{"compound": "fluorinated anatase TiO2(001), with 4.7 terminal F per nm²", "system": "recoil ejection of Ti from the surface, Ti atom 1.67 Å below the topmost atom, with 5 Ti-O bonds to the surface, recoil along the outward surface normal, 1.28 nm² cell, 0 K", "method": "r2SCAN", "mean titanium-oxygen bond length to the surface before the kick [Å]": 1.89, "Bader charge on the kicked Ti atom before the kick [e]": 2.24, "avg. Bader charge (bonded O neighbors, pre-kick) [e]": -1.11}